Computed values

Task: estimate the DFT-PBEsol result for Mn2SiTeO7 in Cm (-2.4% biaxial strain in the (001) plane, other dimensions held).
Answer: average distance from each atom to its closest neighbor 1.801 Å, minimum distance from Si to its nearest neighbors 1.686 Å and longest Si bond length in the first coordination shell 1.854 Å